DFT results

| Compound | Space group | System | Functional | Result |
|---|---|---|---|---|
| monoclinic Ag$_2$CuSn intermetallic | Pm | - | DFT (PBEsol) | mean density of states in a window of roughly ±0.2 eV centred on E$_F$ 0.278 states/eV per atom |
| rhombohedral Ba$_3$Ag$_2$ intermetallic | R$\bar{3}$ | - | PW91 | mean density of states in a window of roughly ±0.4 eV centred on E$_F$ 0.839 states/eV per atom |
| trigonal ordered In$_{0.75}$Al$_{0.25}$As | P3m1 | - | DFT (PBEsol) | mass per unit volume 5.198 g/cm^3; mean nearest-neighbor separation 2.565 Å; a-axis length 4.221 Å; unit-cell parameter c 13.89 Å; As-site bond distance averaged over the first neighbor shell 2.589 Å |
| orthorhombic rubidium yttrium cadmium nitride (RbYCdN$_2$) | Ima2 | - | DFT (PBEsol) | theoretical electronic band gap 0.29 eV |
| rhombohedral ordered GaP$_{0.5}$As$_{0.5}$ | R3m | at the lattice parameters of In$_2$PAs | DFT (PBE) | frequency of the lowest Γ-point optical mode (negative values denote imaginary frequencies) 73.28 cm-1 |
| orthorhombic iridium tungsten oxide (IrWO$_5$) | Amm2 | - | DFT (PBEsol) | mean atomic volume 13.1 Å³ per atom |
| cubic ordered Cd$_{0.5}$Zn$_{0.5}$Ga$_2$O$_4$ | F$\bar{4}$3m | -1.2% uniaxial deformation along [110] | HSE06@PBE | theoretical E$_g$^dir 3.576 eV |
| rhombohedral AgCu$_3$Pd$_2$Sn$_2$ intermetallic | R3m | - | MACE-MPA-0 (machine-learned potential) | frequency of the lowest Γ-point optical mode (negative values denote imaginary frequencies) 48.89 cm-1 |